With r2SCAN+rVV10 shifted to the HSE06 gap, we obtain for Rb8I3Br4 [C2/m, monoclinic] a theoretical optical absorption onset relative to E_g of 0.26 eV, a direct absorption onset at α = 10 μm⁻¹ of 0.85 eV, an α_dir(589 nm) of 6.1 per μm and a η_max of an ideal 0.5 μm thick solar cell (direct transitions only) of 8.1 %. Calculations on HgZnSe2 [P-4m2] with r2SCAN+rVV10 yield a root-mean-square displacement of mercury along the c axis at 298 K of 0.164 angstrom, an rms thermal displacement of Hg atoms normal to the c axis at 298 K of 0.184 angstrom, a root-mean-square displacement of zinc along the c axis at 298 K of 0.131 angstrom, an rms thermal displacement of Zn atoms normal to the c axis at 298 K of 0.134 angstrom, a root-mean-square displacement of selenium along the c axis at 298 K of 0.119 angstrom and an rms thermal displacement of Se atoms normal to the c axis at 298 K of 0.126 angstrom. Calculations on Cu3Au-type Pt3Pb with r²SCAN yield an electric field gradient V_zz at Pt of -17.4 ×10²¹ V/m² and an EFG asymmetry (Pt) of 0.00. With r2SCAN with HSE06 band edges, we obtain for a Ni_Al center in SrAl2GeO6 [C2/c, monoclinic] (in the growth that favours it most) a formation energy (charge +1, Fermi level at VBM) of 0.38 eV and a formation energy (charge 0, Fermi level at VBM) of 1.29 eV. With r2SCANh, we obtain for cubic Laves phase CePt2 a m_spin(Ce) of 1.01 μB. Calculations on AgAu4In [C2/m, monoclinic] with r²SCAN yield an EFG asymmetry (In) of 0.12. With r2SCAN with spin–orbit coupling, we obtain for MgCr2O2(PO4)2 [P1] a magnetocrystalline anisotropy energy per unit volume of 0.018 MJ/m³ and an E_MCA of 0.0093 meV per magnetic atom. With r²SCAN, we obtain for IrAl3 [P63/mmc, hexagonal] an electric field gradient V_zz at Ir of 10.9 ×10²¹ V/m², an EFG asymmetry (Ir) of 0.00, a magnitude of C_Q(Ir) of 215 MHz and a highest Ir NQR frequency of 107 MHz. With r2SCAN with spin–orbit coupling, we obtain for CaEu(OH)2Br2 [P3m1, trigonal] a magnetocrystalline anisotropy energy per unit volume of 1.10 MJ/m³, an E_MCA of 1.0 meV per magnetic atom, a μ₀H_a of 5.0 T, a dimensionless magnetic hardness (κ) of 2.12 and a theoretical maximum energy product of 61 kJ/m³. With r²SCAN, we obtain for the 197Au Mössbauer spectrum of Fe2Pd6Au [C2/m] a quadrupolar splitting for Au of -1.26 mm/s, an electric field gradient V_zz at Au of -11.6 ×10²¹ V/m² and an EFG asymmetry (Au) of 0.38. Calculations on NaBaP3O9 [P212121] (at 300 K) with r²SCAN yield a cutoff frequency for 90% of the phonon heat transport in 100 nm grains of 120 1/cm. Calculations on the 197Au Mössbauer spectrum of Ag2AuGeTe4 [I-42m, tetragonal] with r2SCAN+rVV10 yield a quadrupolar splitting for Au of 0.51 mm/s, an electric field gradient V_zz at Au of 4.79 ×10²¹ V/m² and an EFG asymmetry (Au) of 0.00. With r2SCAN with HSE06 band edges, we obtain for a Fe_Li center in LiPrO2 [P21/c, monoclinic] (remark: further charges may be stable) a classical energy barrier to non-radiative electron capture by the defect in charge state +2 of 0.67 eV. With r2SCAN+rVV10, we obtain for RbAuBr2 [R-3m] an electric field gradient V_zz at Au of -37.2 ×10²¹ V/m² and an EFG asymmetry (Au) of 0.00. With r2SCAN with spin–orbit coupling, we obtain for Fe4CoNi [C2/m] an orbital magnetic moment of cobalt with spins along [201] of 0.064 μB. Calculations on SrLa2Co [R3m, rhombohedral] with r²SCAN yield an electric field gradient V_zz at Sr of 1.04 ×10²¹ V/m², an EFG asymmetry (Sr) of 0.00, a magnitude of C_Q(Sr) of 7.70 MHz, a highest Sr NQR frequency of 1.28 MHz, an electric field gradient V_zz at Co of -0.99 ×10²¹ V/m² and an EFG asymmetry (Co) of 0.00. Calculations on Mn2AuGa [P4/mmm, tetragonal] with r²SCAN yield an electric field gradient V_zz at Au of 2.84 ×10²¹ V/m² and an EFG asymmetry (Au) of 0.18. Calculations on LiNp2I8 [P-1, triclinic] with r2SCAN+rVV10 yield an avg. Bader vol. (Li) of 4.3 Å3, an avg. Bader vol. (Np) of 22.3 Å3 and an avg. Bader vol. (I) of 51.9 Å3. With r²SCAN, we obtain for the 193Ir Mössbauer spectrum of SrIrIn3 [P21/m, monoclinic] a quadrupolar splitting for Ir of 0.96 mm/s, an electric field gradient V_zz at Ir of 6.24 ×10²¹ V/m² and an EFG asymmetry (Ir) of 0.13. Calculations on electrons in Ba3SrCa2W2O12 [P1] with r2SCAN with spin–orbit coupling yield a (S²σ/τ)_max at T = 900 K of 44 ×10¹⁰ W/(m K² s). With r2SCAN with HSE06 band edges, we obtain for a Nb_Ti center in BaTiO3 [C2221, orthorhombic] (site 4a at 0.03 0 0, in the growth that favours it most) (remark: further charges may be stable) a formation energy (charge +1, Fermi level at VBM) of -3.06 eV and a formation energy (charge 0, Fermi level at VBM) of 0.44 eV. With HSE06 with spin–orbit coupling, we obtain for an In0.0625Ga0.9375N/In0.3125Al0.6875N heterostructure on ZnO(10−10) (remark: the electron barrier from the first layer into the second missed its lab check) a ΔE_c (In0.3125Al0.6875N relative to In0.0625Ga0.9375N) of -0.001 eV. Calculations on a Cl_O center in Hf3O3N2 [Cmcm, orthorhombic] (site 8f at 0 0.04 0.12, in the growth that favours it most) with r2SCAN with HSE06 band edges yield a formation energy (charge +1, Fermi level at VBM) of -0.97 eV, a formation energy (charge 0, Fermi level at VBM) of 2.54 eV and a formation energy (charge -1, Fermi level at VBM) of 6.25 eV. With r²SCAN, we obtain for Rb2AlTe3O12 [R-3m, rhombohedral] a spin-wave stiffness constant D of 522 meV Å² and an exchange stiffness parameter of 0.83 pJ/m.